Simulation summary

[GGA-PBEsol] In₂AlP₂As in Cm, at 1.5 GPa: lowest Γ-point phonon frequency excluding acoustic modes (imaginary reported as negative) = 39.85 cm⁻¹
[HSE06+D3(BJ)] Zr₂IClBr₄ in Pm: largest normal-mode wavenumber at the simulation cell's Brillouin-zone center = 301.3 cm⁻¹, ΔH_mix relative to ZrIBr₂ (Ama2) and ZrClBr₂ (Ama2) = 2.941 meV/atom
[OFR2] full-Heusler NbFe₂Al in Fm3̄m, +1% biaxial strain in the (110) plane: atomic volume = 12.7 A^3/atom
[MS1] TaNbCN in P63mc: atomic volume = 11.1 A^3/atom
[GGA-PBEsol] Au₂AsPS₈ in C2 (remark: without LO-TO splitting): top zone-centre optical mode = 542 cm⁻¹
[PET-OMAD-S (machine-learned potential)] Sc₂O₂Se in P3̄m1: C44 = 87.16 GPa, polycrystalline Poisson's ratio ν (Hill average) = 0.272, polycrystalline longitudinal elastic wave velocity vl = 6.954 km s⁻¹, S-wave velocity of the polycrystalline material = 3.894 km s⁻¹, Debye temperature from elastic constants = 534.8 K
[HSE] Mg₃VO₄ in P2/c: lattice parameter a = 5.194 Å, unit-cell parameter b = 5.984 Å, c = 5.152 Å, mass density = 4.129 g/cc, nearest-neighbor distance averaged over all atoms = 2.089 Å, conventional unit cell angle β = 109.3 °
[r²SCAN] HfNiP in P-6m2, +2.4% biaxial strain in the (0001) plane, other dimensions held (remark: without LO-TO splitting): top zone-centre optical mode = 392 cm⁻¹
[MN15] VF4 in P21/c: largest local spin magnetic moment μ_spin = 0.995 μ_B
[HSE] Ag₂In₂Se₃S in Pm, +2% uniaxial strain along [010], other dimensions held: strain energy per atom = 2.332 meV/atom, σ (uniaxial, tension positive) = 1.345 GPa
[BEEF-vdW] Si₃GeTe₄I₄ in P1: ΔH_mix relative to SiTeI (C2/m) and GeTeI (C2/m) = 2.197 meV/atom
[PET-MAD-S 1.6 (machine-learned potential)] Hf₂ZnIn in P4/mmm: ΔHf = -0.24 eV/atom
[HSE06+D3(BJ)] hafnium nitride iodide in P4/nmm: calculated energy gap = 2.83 eV
[GGA-PBEsol] MgCdHgSnO4 in Cm: DOS within ~0.2 eV of EF = 0.121 states/eV per atom
[GGA-PBEsol] MnFeNi₄ in Pmmm (remark: doubtful: it relaxed to a cell whose proportions differ from the given one's by over 8%): atomic volume = 10.6 A^3/atom
[MACE-MPA-0+D3(BJ) (machine-learned potential)] Na3LiCl3Br in P4/mmm (remark: doubtful: the cell and its end members may not have kept one structure): ΔH_mix relative to Li₄Cl₃Br (Pm3̄m) and Na₄Cl₃Br (Pm3̄m) = 21.69 meV/atom
[MS2] RhAlCu₆ in P4/mmm (remark: doubtful: it includes the strain energy of another functional's geometry): ΔHf = -0.09 eV/atom
[r²SCAN] In₃GaSbAs₃ in P3m1: calculated energy gap = 0.00 eV
[r²SCAN] Si3C in R3m, at 10 GPa (remark: doubtful: the k-mesh, or the interpolation on it, may be too coarse): lattice parameter a = 3.242 Å, c = 17.67 Å, mass density = 2.981 g/cc, volume strain εV = -8.864 %
[EAM (force field)] PtPd2Cu in P4/mmm: C44 = 88.21 GPa, polycrystalline Poisson's ratio ν (Hill average) = 0.368, polycrystalline longitudinal elastic wave velocity vl = 4.595 km s⁻¹, S-wave velocity of the polycrystalline material = 2.101 km s⁻¹, Debye temperature from elastic constants = 293.4 K
[MACE-MPA-0 (machine-learned potential)] Ga3B2NAs4 in R3m (remark: without LO-TO splitting): top zone-centre optical mode = 447 cm⁻¹
[GGA-PBEsol] Pd₃In in Pmm2: B0 = 167 GPa
[MACE-MPA-0 (machine-learned potential)] Pb₅SSeTe₃ in R3m (remark: doubtful: it relaxed to a cell whose proportions differ from the given one's by over 8%; without LO-TO splitting): top zone-centre optical mode = 177 cm⁻¹
[HSE] Ag2ZnSiS2Se2 in C2: ΔHf = -0.53 eV/atom